Calculated properties

According to SevenNet-0+D3(BJ) (machine-learned potential), tetragonal InAlO₃ (space group I4/mcm, No. 140) has a lowest optical phonon at the zone centre (negative if imaginary) of -256.8 cm⁻¹.
According to PBEsol, monoclinic ordered Sn₀.₅GeSi₁.₅N₄ (space group Pm, No. 6) (under biaxial strain of +1.2% in the (001) plane) has an energy relative to the unstrained cell of 3.079 meV/atom and a mean in-plane stress, positive in tension of 3.561 GPa.
At the PBEsol level, HgZnS2 (space group P3m1) shows an elastic Debye temperature of 227.0 K.
At the r2SCAN0 level, monoclinic TaVO₅ (space group Pm, No. 6) shows a calculated band gap of 2.89 eV.
According to PBE+D3(BJ), tetragonal BiLiOS (space group P4/nmm, No. 129) has a calculated smallest direct gap of 1.622 eV.
Measurements on unstrained GeS2 (phase not stated) find a band gap of 3.4 eV. At the HSE06@PBE level, tetragonal GeS₂ (space group I4̄2d, No. 122) (ε_[110] = +2%, uniaxial) shows a calculated band gap of 3.60 eV.
At the PBE level, cubic MgLu (space group Pm3̄m, No. 221) (at the lattice parameters of MgY) shows a calculated band gap of 0.00 eV.
According to r2SCAN, trigonal Al₃NP₂ (space group P3m1, No. 156) (under biaxial strain of -3% in the (0001) plane) has a lowest optical phonon at the zone centre (negative if imaginary) of 94.93 cm⁻¹.